With r2SCAN meta-GGA, we obtain for TiPdAuZn in F-43m (remark: metallic, and in good metals electrons carry most of the heat) a ratio of bulk modulus to shear modulus of 5.75, a speed of sound (longitudinal) of 4.20 km s⁻¹, a transverse sound velocity of 1.58 km s⁻¹, a Debye sound velocity vD of 1.79 km s⁻¹, a Debye temperature (ΘD) of 214 K and a minimum lattice thermal conductivity κ_min of 0.66 W/(m K).

Calculations on Mn3O5F in #12 with r²SCAN+U yield a ratio of bulk modulus to shear modulus of 2.16, a speed of sound (longitudinal) of 8.17 km s⁻¹, a transverse sound velocity of 4.38 km s⁻¹, a Debye sound velocity vD of 4.89 km s⁻¹, a Debye temperature (ΘD) of 680 K and a minimum lattice thermal conductivity κ_min of 2.1 W/(m K).

With r2SCAN meta-GGA, we obtain for CoRh2Pt5 in #69 (remark: metallic, and in good metals electrons carry most of the heat) a ratio of bulk modulus to shear modulus of 2.37, a speed of sound (longitudinal) of 4.61 km s⁻¹, a transverse sound velocity of 2.40 km s⁻¹, a Debye sound velocity vD of 2.68 km s⁻¹, a Debye temperature (ΘD) of 327 K and a minimum lattice thermal conductivity κ_min of 0.88 W/(m K).

Calculations on henmilite (Ca2Cu[B(OH)4]2(OH)4) with r2SCAN meta-GGA yield a ratio of bulk modulus to shear modulus of 1.95, a speed of sound (longitudinal) of 5.36 km s⁻¹, a transverse sound velocity of 2.96 km s⁻¹, a Debye sound velocity vD of 3.29 km s⁻¹, a Debye temperature (ΘD) of 483 K and a minimum lattice thermal conductivity κ_min of 1.5 W/(m K).

Calculations on SrZn2Ga2 in #139 with r2SCAN meta-GGA (remark: metallic, and in good metals electrons carry most of the heat) yield a ratio of bulk modulus to shear modulus of 1.48, a speed of sound (longitudinal) of 4.42 km s⁻¹, a transverse sound velocity of 2.63 km s⁻¹, a Debye sound velocity vD of 2.91 km s⁻¹, a Debye temperature (ΘD) of 319 K and a minimum lattice thermal conductivity κ_min of 0.73 W/(m K).

Calculations on Co4AgAl5 in #123 with r2SCAN meta-GGA (remark: metallic, and in good metals electrons carry most of the heat) yield a ratio of bulk modulus to shear modulus of 1.61, a speed of sound (longitudinal) of 6.66 km s⁻¹, a transverse sound velocity of 3.88 km s⁻¹, a Debye sound velocity vD of 4.31 km s⁻¹, a Debye temperature (ΘD) of 555 K and a minimum lattice thermal conductivity κ_min of 1.5 W/(m K).

With r²SCAN+U, we obtain for Ba2Tb2Co4O11 in #3 (remark: metallic, and in good metals electrons carry most of the heat) a ratio of bulk modulus to shear modulus of 2.04, a speed of sound (longitudinal) of 5.88 km s⁻¹, a transverse sound velocity of 3.20 km s⁻¹, a Debye sound velocity vD of 3.57 km s⁻¹, a Debye temperature (ΘD) of 464 K and a minimum lattice thermal conductivity κ_min of 1.3 W/(m K).

With r2SCAN meta-GGA, we obtain for Ba2ScO3F in #107 a ratio of bulk modulus to shear modulus of 2.05, a speed of sound (longitudinal) of 5.32 km s⁻¹, a transverse sound velocity of 2.89 km s⁻¹, a Debye sound velocity vD of 3.23 km s⁻¹, a Debye temperature (ΘD) of 376 K and a minimum lattice thermal conductivity κ_min of 0.95 W/(m K).

With r²SCAN+rVV10, we obtain for gamma′-GaSe in R-3m a ratio of bulk modulus to shear modulus of 1.59, a speed of sound (longitudinal) of 3.41 km s⁻¹, a transverse sound velocity of 2.00 km s⁻¹, a Debye sound velocity vD of 2.21 km s⁻¹, a Debye temperature (ΘD) of 226 K and a minimum lattice thermal conductivity κ_min of 0.49 W/(m K). When GaSe (hexagonal, P63/mmc) is measured, the Debye temperature is 190 K (at 0 K).

With r2SCAN meta-GGA, we obtain for CrFePd6 in P4/mmm (remark: metallic, and in good metals electrons carry most of the heat) a ratio of bulk modulus to shear modulus of 2.77, a speed of sound (longitudinal) of 4.92 km s⁻¹, a transverse sound velocity of 2.43 km s⁻¹, a Debye sound velocity vD of 2.72 km s⁻¹, a Debye temperature (ΘD) of 332 K and a minimum lattice thermal conductivity κ_min of 0.91 W/(m K).

Calculations on RuRh2Pd in #166 with r2SCAN meta-GGA (remark: metallic, and in good metals electrons carry most of the heat) yield a ratio of bulk modulus to shear modulus of 1.95, a speed of sound (longitudinal) of 5.99 km s⁻¹, a transverse sound velocity of 3.31 km s⁻¹, a Debye sound velocity vD of 3.68 km s⁻¹, a Debye temperature (ΘD) of 456 K and a minimum lattice thermal conductivity κ_min of 1.2 W/(m K).

Calculations on ordered Mg0.8Zn0.2Ag in #123 with r2SCAN meta-GGA (remark: metallic, and in good metals electrons carry most of the heat) yield a ratio of bulk modulus to shear modulus of 2.45, a speed of sound (longitudinal) of 4.20 km s⁻¹, a transverse sound velocity of 2.16 km s⁻¹, a Debye sound velocity vD of 2.41 km s⁻¹, a Debye temperature (ΘD) of 277 K and a minimum lattice thermal conductivity κ_min of 0.70 W/(m K).